* step MoOCl₄* + Al* → MoOCl₃* + AlCl* on Mo(321) with a preadsorbed Al coverage of 5.4 nm⁻², slab cell with a surface area of 1.11 nm²: RPBE//rev-vdW-DF2 (remark: the clean surface's value is doubtful; only an estimate, as no saddle converged) ΔEa,app (covered − clean), with gas-phase reference states 2.56 eV
* bond-breaking step CH₃CH₂I* → CH₃CHI* + H* on oxygen-precovered ruthenium (0001), 9.8 O nm⁻², slab cell with a surface area of 1.02 nm²: rev-vdW-DF2 (remark: this method missed its lab check on clean surfaces' barriers; the layer rearranges into a higher form than its reference, and a lower one may exist; the clean surface's value is doubtful) ΔEa,app (covered − clean), with gas-phase reference states 1.39 eV
* the reaction Rh(Me-amd)(CO)2* → Rh(CO)2* + Me-amd* on Rh(111) precovered with 7.6 CO per nm², 1.57 nm² cell, Me-amd: N,N'-dimethylacetamidinate: optB88-vdW//rev-vdW-DF2 (remark: the same calculation in rev-vdW-DF2 missed its lab check on clean surfaces' barriers; it binds differently on the clean surface) ΔEa,app (covered − clean), with gas-phase reference states 0.97 eV
* reaction Ru(C6H6)(chd)* → Ru(chd)* + C6H6* on Al-terminated RuAl(100) precovered with 1.9 CH3CH(CH2)CH3 per nm², 1.61 nm² cell, chd: 1,3-cyclohexadiene: optB88-vdW//rev-vdW-DF2 (remark: the same calculation in rev-vdW-DF2 missed its lab check on clean surfaces' barriers; only an estimate, as no saddle converged; it binds differently on the clean surface; the clean surface's value is doubtful) ΔEa,app (covered − clean), with gas-phase reference states -0.46 eV
* the reaction IrCp(CO)2* + O* → Ir(cyclo[CCHCHCHCH])(CO)2* + OH* on Ir(211) precovered with 7.7 O per nm², 1.82 nm² cell: optB88-vdW//rev-vdW-DF2 (remark: the same calculation in rev-vdW-DF2 missed its lab check on clean surfaces' barriers; the clean surface's cell may differ in width) ΔEa,app (covered − clean), with gas-phase reference states 2.90 eV